DFT results

rev-vdW-DF2 gives TiAl3-type Pd3In (I4/mmm) a density of states N(E) averaged over approximately E_F ± 0.4 eV of 0.589 states/eV per atom.